Computed values

4H-SiC (P63mc), Fe on C's site, 4H polytype, quasi-cubic (k) C site, neutral, Fe relaxed off the site, like an interstitial beside a vacancy, 1e20 defects/cm³; PBEsol (partly with r²SCAN force constants) + T-matrix and Boltzmann transport (remark: the same calculation in r2SCAN missed its lab check; from a small supercell, whose images affect the defect strongly); average phonon-defect scattering rate at 2 THz due to force-constant changes only 0.56 ns⁻¹; average phonon-defect scattering rate at 3 THz due to force-constant changes only 4.2 ns⁻¹; average phonon-defect scattering rate at 4 THz due to force-constant changes only 31 ns⁻¹; average phonon-defect scattering rate at 6 THz due to force-constant changes only 77 ns⁻¹; average phonon-defect scattering rate at 8 THz due to force-constant changes only 130 ns⁻¹; average phonon-defect scattering rate at 12 THz due to force-constant changes only 140 ns⁻¹